Computed values

According to RPBE//r2SCAN+rVV10, the ligand transfer Cl* + HCOOH → HCOO* + HCl, which hands HCOO to a top Ga atom (originally bonded to 3 N and 2 Cl) on GaN(0001) with three Cl for every four top Ga atoms (1.05 nm² surface cell) (remark: not checked against measurements; includes a rearrangement after desorption; other bonds change too; the polar slab has an unscreened field; the product has a lower form) has an energy of the desorbed gaseous product relative to its adsorbed state of -0.91 eV.
At the rev-vdW-DF2 level, Si₃H₈ adsorbed on a silicon-terminated CoSi₂(111) slab precovered with 5.4 cobalt atoms per nm² (surface cell area 1.12 nm²) (remark: a pose with a barely broken bond is lower; an adsorbed state may be short-lived; it may split as it lands) shows a net charge of the adsorbed species by Bader analysis of -0.06 e, an adsorbate-induced work function change of 0.26 eV and a largest harmonic frequency of the adsorbed species of 2088 cm^-1.